Computed values

Y$_{2}$Ir$_{3}$Rh [R$\bar{3}$m, #166], point defect Co$_{\mathrm{Rh}}$, 1 in 4 / GGA-PBEsol / substitution energy: 0.57 eV
CdZn$_{2}$S$_{2}$Te(11$\bar{2}$0) [P3m1, #156], 8.1 Å film / r²SCAN / computed band gap: 2.00 eV
YSc$_{2}$Hf$_{3}$N$_{6}$ [C2/m, #12] / PET-MAD-S 1.6 (machine-learned potential) / shear modulus (Hill average): 158.8 GPa / Young's modulus (Hill average): 383.6 GPa / Poisson's ratio (Hill average): 0.208 / longitudinal speed of sound in a polycrystal: 6.843 km/s / transverse speed of sound in a polycrystal: 4.156 km/s / elastic Debye temperature: 596.9 K
Mn$_{2}$FeAl [F$\bar{4}$3m, #216], point defect Mn$_{\mathrm{Fe}}$ (q = 0), 32-atom cell / r2SCAN+rVV10 (remark: doubtful: a reported test of magnetic order or of stability may not show what is said of it) / net spin moment of the cell: 73.4 μB / largest spin moment on one atom: 3.571 μB